Calculated properties

compound  system  theory  remark  thermodynamically stable charge state with E_F at the 4H-SiC valence band maximum [e]  equilibrium charge state at E_F = E_C in 4H-SiC [e]
SiO2/4H-SiC(11-20) interface with one nearby C atom replaced by N  2.4 Å from interface 1, 4H-SiC side  DFT-r2SCAN  one site in one model; shallow levels aren't counted  1  -1